Simulation summary

Q: What does r²SCAN give for a Bi2FInO4(0 1 0) slab [#12] (5.1 Å thick layer)?
A: The specific surface energy is 1.18 J/m².

Q: What does LC-ωPBE give for β-O7V2Zn2 [#12]?
A: The median of the energy distribution of optical transitions is 12.90 eV.

Q: What does PET-OMAD-S (machine-learned potential) give for Na3LiBe4Sb4 [I4mm]?
A: The bulk modulus is 30 GPa.

Task: estimate the optB86b-vdW result for a CaIrPtSi2(1 0 0) slab [#129] (4.1 Å thick layer) (remark: doubtful: it includes the strain energy of another functional's geometry).
Answer: specific surface energy 1.64 J/m²